Simulation summary

When the band of the antisymmetric C-H stretch of CH3 bonded to C (4 modes per cell) at the reacting site after the step O-SiMe3* + AlMe2(OiPr) → O-AlMe(OiPr)* + SiMe4 (earlier: SiMe3(NMe2) binds at O-H and loses NMe2 as HNMe2) on α-cristobalite SiO2(101) with 4.9 single silanols per nm² (1.6 nm² cell) is calculated with DFT (PBEsol) (remark: not checked against measurements; the product may have lower forms; rough, from few k-points), the IR band intensity per simulation cell (sum over both field directions parallel to the surface) is 47 km/mol.